DFT results

## rhombohedral Ga₃Al₅P₇As [R3m]
r2SCAN results
ΔHf: -0.64 eV atom⁻¹

## Ga5AlN6 [Pmm2]
DSH results
theoretical direct band gap: 3.756 eV

## rhombohedral Mn₂InTaO₆ [R3]
r2SCAN results
cell volume per atom: 11.8 Å^3/atom

## rhombohedral MgZn₄Se₂Te₃ [R3m], +2% strain applied along the [112̄0] axis
LAK results
theoretical E_gap: 1.33 eV

## cubic NaAg₃HfTe₄ [P4̄3m]
MACE-MPA-0 (machine-learned potential) results
cell volume per atom: 33.7 Å^3/atom

## CdTe2O5 [C2/c]
WC results
theoretical direct band gap: 2.364 eV

## rhombohedral Cd₄SnSTe₄ [R3̄m]
PBEsol results
D(E) averaged from about 0.2 eV below to about 0.2 eV above EF: 0.149 states/eV per atom

## orthorhombic C₈H₆Cl₂N₂ [Pca2₁]
rVV10 results
remark: doubtful
average electron effective mass: 2.16 m_e

## monoclinic La₂Ru₂CPb₂ [C2/m], at p = 2 GPa
PBEsol results
D(E) averaged from about 0.2 eV below to about 0.2 eV above EF: 0.575 states/eV per atom

## InGa6N4As3 [R3m], -0.5% biaxial strain in the (0001) plane
PBEsol results
D(E) averaged from about 0.4 eV below to about 0.4 eV above EF: 0.127 states/eV per atom
total energy per atom referenced to zero strain: 0.434 meV per atom
mean in-plane stress (negative in compression): -0.940 GPa

## trigonal HgCuSSe [P3m1]
PET-OMat-S (machine-learned potential) results
cell volume per atom: 23.6 Å^3/atom

## Cr [Im-3m], +1% biaxial strain in the (001) plane
TPSS results
reflectance R at λ = 589 nm: 65.07 %
589 nm refractive index: 4.670
absorption index k at 589 nm: 4.618
193 nm refractive index: 1.052
absorption index k at 193 nm: 1.834
measured: unstrained Cr (Im-3m): refractive index 3.215 (at 564 nm)